When NaH (space group Fm-3m) is calculated with PBE+D3(BJ), the conduction-band effective mass is 0.47 m_0.
When cubic ordered Mg0.75Zn0.25O (space group #221) is calculated with r2SCAN meta-GGA, the conduction-band effective mass is 0.30 m_0.
We ran r2SCAN+D3(BJ) on monoclinic WMoS3Se (space group #8) (biaxially strained by +0.75% in the (100) plane) and found that its conduction-band effective mass is 0.57 m_0.
When orthorhombic Mg3Zr2O7 (space group #36) is calculated with DFT (PBEsol) (remark: doubtful), the conduction-band effective mass is 2.77 m_0.
When cubic pyrochlore lead pyrotantalate (pressure: 12 GPa) is calculated with DFT (PBE), the conduction-band effective mass is 0.96 m_0.
We ran r2SCAN meta-GGA on half-Heusler NbFeBi (space group F-43m) and found that its conduction-band effective mass is 0.36 m_0.
When monoclinic ordered Zr0.5Ti0.5O2 (space group #8) (-1.6% uniaxial deformation along [010]) is calculated with DFT-LDA (remark: doubtful), the conduction-band effective mass is 2.40 m_0.
We ran PBE+D3(BJ) on trigonal ordered WS1.5Se0.5 (space group #156) (+3% strain along [11-20], no Poisson relaxation) and found that its conduction-band effective mass is 0.43 m_0.